Simulation summary

[r²SCAN] cubic LiMnNi2 (space group Fm-3m): ΔHf = -0.08 eV per atom
[PBE] CsCl-type ruthenium monosilicide (space group Pm-3m): crystal density = 8.47 g cm⁻³, energy relative to competing phases = 7 meV/atom, cohesive energy = 6.28 eV per atom, N(EF) = 0.14 per eV per atom [experimental value: density 8.5 g/cm³ (β, B2)]
[HSE06] hexagonal ordered ZrBr1.5Cl1.5 (space group P-62m): calculated smallest direct band-gap energy Eg,dir = 1.12 eV
[the free ion's multiplets] tetragonal Eu2Hf2O5S2 (space group I4/mmm): effective magnetic moment of the free f ion at room temperature = 3.1 μ_B
[r²SCAN] tetragonal MgMn2As2 (space group P-4m2): ΔHf = -0.56 eV per atom
[PBE] monoclinic CoAsO4 (space group P21/c): mean atomic volume = 9.3 Å3/atom
[r2SCAN+U fit to orders, mean field] monoclinic V5F12 (space group P2), transition: Curie: mean-field Curie temperature from energy mapping = 336 K
[r²SCAN] ScMnBe4 (space group F-43m): total magnetic moment per atom = 0.33 μB/atom
[r2SCAN+rVV10] orthorhombic KNi2P2 (space group Cmcm): total magnetic moment per atom = 0.00 μB/atom
[G0W0 with the Bethe-Salpeter equation (from r2SCAN)] BaAlH5 (space group Pna21) (remark: estimated for the indirect exciton, with the direct one at 4.51 eV): calculated G0W0+BSE optical gap = 4.35 eV
[r²SCAN] orthorhombic YGaAl (space group Pnma): crystal density = 5.02 g cm⁻³, energy relative to competing phases = 28 meV/atom, cohesive energy = 4.17 eV per atom, N(EF) = 0.56 per eV per atom
[PBE] rhombohedral Sc2Ti5B6N4 (space group R-3m): crystal density = 4.67 g cm⁻³, energy relative to competing phases = 15 meV/atom, cohesive energy = 6.89 eV per atom, N(EF) = 0.20 per eV per atom
[r²SCAN] tetragonal Ca2Mn2PdSb4 (space group P4mm): total magnetic moment per atom = 0.00 μB/atom
[LAK] BaCaSi (space group Pnma): mean atomic volume = 33.3 Å3/atom
[PBE] KBr3 (space group Pnma): crystal density = 3.20 g cm⁻³, energy relative to competing phases = -40 meV/atom, cohesive energy = 2.18 eV per atom
[PBEsol] orthorhombic Mg2Cu2ZnSi (space group Cmcm), compare: mixture: V0 (PBEsol) = 14.41 Å3/atom, energy of formation ΔEf (GGA-PBEsol) = -0.211 eV per atom